Calculated properties

Task: estimate the GGA-PBEsol result for rhombohedral LiIn₄I₅ [R3̄m, rhombohedral].
Answer: formation energy per atom -0.69 eV atom⁻¹

Task: estimate the optB88-vdW result for ZnGe2O5 [C2/c] (remark: doubtful: it includes the strain energy of another functional's geometry).
Answer: formation energy per atom -1.58 eV atom⁻¹